Calculated properties

Cs<sub>4</sub>H<sub>3</sub>Br [Pmmm]
functional: HSEsol
remark: doubtful
hole mass (harmonic mean over directions): 0.915 m_e

RbNaLiAsCl<sub>6</sub> [R3]
functional: DFT (LDA)
remark: doubtful
hole mass (harmonic mean over directions): 4.687 m_e

BaCa<sub>3</sub>Sb<sub>2</sub>O [I4mm]
functional: DFT-r2SCAN
hole mass (harmonic mean over directions): 0.280 m_e
shear modulus (Hill average): 26.12 GPa
Young's modulus (Hill average): 64.11 GPa
elastic constant C11: 91.53 GPa
elastic constant C12: 29.12 GPa
elastic constant C13: 24.15 GPa

ε-InSe, freestanding sheet, 1 layer
functional: PBEsol+D3(BJ)
hole mass (harmonic mean over directions): 3.881 m_e

ordered K<sub>0.5</sub>Rb<sub>0.5</sub>AgO<sub>2</sub> [Amm2]
functional: DFT-r2SCAN
remark: doubtful
hole mass (harmonic mean over directions): 3.955 m_e

ordered GaTe<sub>0.5</sub>S<sub>0.5</sub> [P-3m1], freestanding sheet, 2 layers
functional: rev-vdW-DF2
hole mass (harmonic mean over directions): 0.164 m_e

Te<sub>2</sub>Se [P6<sub>3</sub>mc]
functional: rVV10
remark: doubtful: the gap is so narrow that the bands may be inverted
hole mass (harmonic mean over directions): 0.234 m_e

LaBiO<sub>2</sub>IBr [Imm2]
functional: r2SCAN+D3(BJ)
hole mass (harmonic mean over directions): 1.460 m_e
median energy of the optical transitions: 6.188 eV
energy of mixing from LaBiO2I2 and LaBiO2Br2 in the P4mm structure: 9.600 meV/atom

beryllium copper tin sulfide (BeCu<sub>2</sub>SnS<sub>4</sub>) [C2]
functional: MS2
hole mass (harmonic mean over directions): 0.575 m_e

tantalum iridium germanide (TaIrGe) [F-43m]
functional: SG4
hole mass (harmonic mean over directions): 0.654 m_e

CoAsO4 [C2/m]
functional: rVV10+U
remark: doubtful
hole mass (harmonic mean over directions): 2.939 m_e

yttrium gallium selenide (YGaSe<sub>2</sub>) [R-3m]
functional: BEEF-vdW
hole mass (harmonic mean over directions): 0.225 m_e

As2OS2 [C2/m]
functional: rev-vdW-DF2
remark: doubtful
hole mass (harmonic mean over directions): 0.976 m_e

ordered La<sub>2</sub>TiN<sub>2</sub>Te<sub>0.5</sub>S<sub>1.5</sub> [Amm2]
functional: DFT-r2SCAN
hole mass (harmonic mean over directions): 0.464 m_e
energy of mixing from La2TiN2S2 and La2TiN2Te2 in the I4/mmm structure: 32.34 meV/atom

Ca<sub>3</sub>SiO<sub>4</sub>Br<sub>2</sub> [P-1]
functional: PBEsol+D3
remark: doubtful
hole mass (harmonic mean over directions): 1.262 m_e

Cu<sub>2</sub>Bi<sub>2</sub>HfO<sub>4</sub>SeS [Cmcm]
functional: DFT-r2SCAN
remark: doubtful
hole mass (harmonic mean over directions): 0.781 m_e